Simulation summary

* W$_3$MoS$_8$ (tungsten molybdenum sulfide) (space group Pmm2, orthorhombic), (010) in-plane biaxial strain of -2.4%: CHGNet 0.3.0+D3(BJ) (machine-learned potential) atomic volume 17.3 Å³ per atom
* Hf3Zr3N4O6 (space group Cm): DFT (PBEsol) calculated minimum vertical band gap 2.945 eV
* NaLaTi$_2$O$_6$ (sodium lanthanum titanium oxide) (space group Amm2, orthorhombic): SevenNet-0 (machine-learned potential) atomic volume 12.0 Å³ per atom
* alpha-PbCsI$_3$ (space group Pm$\bar{3}$m, cubic): DFT (PBE) a 6.408 angstrom, D$_{calc}$ 4.550 g/cc, mean distance to the closest neighbouring atom 3.469 angstrom; vs expt.: a = 6.289 Å (cubic perovskite)
* SnHfNO (space group R3m, rhombohedral): DFT (PBEsol) average DOS within approximately ±0.2 eV of the Fermi level 0.123 states/eV per atom
* Zr$_2$CoCu intermetallic (space group Pm, monoclinic): DFT (PBEsol) a 3.280 angstrom, lattice parameter b 4.054 angstrom, length of lattice vector c 5.190 angstrom, D$_{calc}$ 7.719 g/cc, mean distance to the closest neighbouring atom 2.627 angstrom, cell angle beta (conventional cell) 108.1 deg
* MgScGaO$_4$ (magnesium scandium gallium oxide) (space group R3m, rhombohedral), ε = +4.5% along [0001], all other strain components zero: TPSS (remark: doubtful) harmonic mean of the directional hole effective masses 2.653 m₀
* Na$_2$HCl (space group R$\bar{3}$m, rhombohedral): PET-MAD-S 1.6 (machine-learned potential) formation energy per atom -1.15 eV/atom
* Ge3Si (space group P3m1): AM05 (remark: without LO-TO splitting) highest optical phonon frequency at Γ 393 1/cm
* Hf$_2$MnCo intermetallic (space group I4/mmm, tetragonal): DFT (PBEsol) spin polarisation near the Fermi level 7.02 %, largest local spin magnetic moment μ$_{spin}$ 0.218 Bohr magnetons, energy relative to the P4/mmm ordering with 33% unlike pairs 18.85 meV atom⁻¹
* KCaWNbO6 (space group F-43m), at 10 GPa: DFT (PBEsol) average DOS within approximately ±0.2 eV of the Fermi level 0.221 states/eV per atom
* AuCuMn$_2$Sb$_2$ (gold copper manganese antimonide) (space group Cm, monoclinic), +1% uniaxial strain parallel to [001]: DFT (PBE) net spin moment 0.00 Bohr magnetons per atom
* Nb$_2$AsP (space group Cm, monoclinic), -1% uniaxial strain parallel to [100]: PET-OMAD-S (machine-learned potential) atomic volume 16.3 Å³ per atom
* Ga$_2$Al$_2$SiO$_8$ (space group C2/m, monoclinic), ε = +1.6% along [100], all other strain components zero: DFT (PBEsol) mean distance to the closest neighbouring atom 1.821 angstrom, shortest center-to-vertex distance in the Al coordination polyhedron 1.859 angstrom, first-shell Al bond distance (max.) 2.023 angstrom
* WMoS4 (space group P-6m2), +2% biaxial strain in the (0001) plane: r²SCAN+rVV10 lowest zone-centre optic mode frequency (negative when imaginary) 28.62 1/cm
* Ge3Si7 (space group R3m): PET-OMAD-S (machine-learned potential) formation energy per atom 0.01 eV/atom